Computed values

Crystal; Functional; Calculated band gap [eV]
olivine-type Ca₂SiSe₄; DFT-HSE06; 3.46